According to r²SCAN, LaPd5Sb2 (space group Immm) has a ΔEf of -0.65 eV/atom.
According to r²SCAN+U, orthorhombic CeAm₂O₄ (space group Pbam, #55) has an americium 5f occupation number per atom of 6.5, an EF-referenced center of mass of the occupied Am 5f partial DOS of -0.66 eV, an oxygen 2p occupation number per atom of 4.7 and an EF-referenced center of mass of the occupied O 2p partial DOS of -4.50 eV.
According to r²SCAN, orthorhombic ordered In₀.₁₈₇₅Ga₀.₈₁₂₅ (space group Pmm2, #25) has an indium 5s occupation number per atom of 1.2, an EF-referenced center of mass of the occupied In 5s partial DOS of -4.62 eV, an indium 5p occupation number per atom of 1.6, an EF-referenced center of mass of the occupied In 5p partial DOS of -4.09 eV, a gallium 4s occupation number per atom of 1.2 and an EF-referenced center of mass of the occupied Ga 4s partial DOS of -5.63 eV.
According to r²SCAN, tetragonal LaCu₂Ge₂ (space group I4/mmm, #139) has a CIELAB lightness of 74, an a* coordinate in CIELAB color space of 0.00, a CIELAB yellow-blue coordinate b* of -1 and a CIELAB chroma of 1.
According to r²SCAN, orthorhombic La₂ZnScS₅ (space group Cmc2₁, #36) has an elastic stiffness C44 of 30.2 GPa, an elastic stiffness C55 of 60.5 GPa and an elastic stiffness C66 of 43.5 GPa.
According to r²SCAN, tetragonal Ca₂Rh₃PdAs₄ (space group P-4m2, #115) has a rhodium 4d occupation number per atom of 8.4, an EF-referenced center of mass of the occupied Rh 4d partial DOS of -2.89 eV, a palladium 4d occupation number per atom of 9.3, an EF-referenced center of mass of the occupied Pd 4d partial DOS of -3.58 eV, an arsenic 4s occupation number per atom of 1.6 and an EF-referenced center of mass of the occupied As 4s partial DOS of -11.89 eV.
At the r²SCAN level, the 151Eu Mössbauer spectrum of Eu3Pd2 (space group R-3) shows a mean IS (vs. EuF₃) of -5.1 mm/s.
According to r²SCAN, monoclinic Ca₆Cu₂Si₇ (space group C2/m, #12) has an unscreened Drude plasma frequency ħω_p of 3.36 eV, a minimum unscreened ħω_p over polarizations of 0.96 eV, a lowest bulk plasmon energy of 13.92 eV, a total solar absorptance of an opaque surface of 51 %, a daylight transmission at 10 nm thickness of 30 % and a bandwidth of hyperbolic dispersion of 0.45 eV.
According to r²SCAN+rVV10 shifted to the HSE06 gap, delta-GeS2 (space group I41/acd) has a refractive index extrapolated to infinite wavelength of 2.32, an electronic dielectric constant of 5.36, a RI at 589 nm of 2.42, a static electronic birefringence of 0.028, a birefringence (λ = 589 nm) of 0.030 and an Abbe number of 17. Measurements on GeS2 (amorphous) find a refractive index of 2.2 (at 589 nm).
At the r²SCAN level, orthorhombic Hf₅NbRu₆ (space group Immm, #71) shows a zz component of the Nb electric-field-gradient tensor in its principal axis system of 0.36 ×10²¹ V/m², an electric field gradient asymmetry η at the niobium nucleus of 0.46, an absolute value of eQV_zz/h at the niobium nucleus of 2.82 MHz and a highest Nb NQR frequency of 0.462 MHz.
At the r²SCAN shifted to the HSE06 gap level, Sr3TeO6 (space group P21/c) shows a direct absorption onset at α = 1 μm⁻¹ of 5.78 eV, a calculated excess of the optical onset over the energy gap of 0.63 eV, a direct absorption onset at α = 10 μm⁻¹ of 6.13 eV, a direct absorption coefficient at 589 nm of 0.00 per μm and a maximum theoretical PV efficiency for a 0.5-micrometer-thick absorber (direct absorption only) of 0.0 %.
According to r²SCAN+rVV10, RuBr3 (space group P63/mcm) has a wavelength of the reflectance dip of 390 nm and a reflectance at the dip of 16 %.
At the r²SCAN level, rhombohedral CoSbS₂ (space group R-3m, #166) shows a cobalt 3d occupation number per atom of 7.7, an EF-referenced center of mass of the occupied Co 3d partial DOS of -2.35 eV, an antimony 5s occupation number per atom of 1.9, an EF-referenced center of mass of the occupied Sb 5s partial DOS of -9.00 eV, an antimony 5p occupation number per atom of 2.8 and an EF-referenced center of mass of the occupied Sb 5p partial DOS of -3.58 eV.
At the r²SCAN level, tetragonal Y₄ZnSe₃ (space group I4/mmm, #139) shows a volume per atom of 24.3 Å³/atom.
At the r²SCAN level, monoclinic NaMnHfS₄ (space group Cm, #8) shows a bulk resistivity times mean free path along the axis where the product is largest of 565 ×10⁻¹⁶ Ω m² and a degree of spin polarization of the current of 100 %.
At the r²SCAN+rVV10 level, tetragonal Rb₂CuBr₇ (space group I4/mmm, #139) shows a me* of 0.25 m_e.